First-principles data

compound, case, theory, remark, result
β-N4Si3, "complex of a vacancy on the nitrogen sublattice and antisite silicon on the nitrogen sublattice (V_N–Si_N), charge -1, spin 1/2, on the N site with 3 Si at a mean 1.74 Å and the N site with 3 Si at a mean 1.74 Å, about C1 symmetry, nucleus: N with 3 Si at 1.72 to 1.77 Å, 1.77 Å from the atom with the most spin", DFT-HSE06, this charge is never the stable one, ¹⁴N A-tensor eigenvalue of smallest magnitude 14.8 MHz; ¹⁴N A-tensor eigenvalue of intermediate magnitude 15.0 MHz; ¹⁴N hyperfine A-tensor eigenvalue with the largest absolute value 24.6 MHz; core-polarization correction to the ¹⁴N Fermi-contact hyperfine coupling -2.87 MHz
the gas-phase reaction HfCl3(OtBu) → HfCl3(OH) + Me2C=CH2, -, PBE0-D3(BJ), not checked against measurements, "molar enthalpy of reaction, Δ_rH_m, at 298 K 87.5 kJ mol⁻¹; entropy of reaction at 298 K and 1 bar 186 J/(mol K)"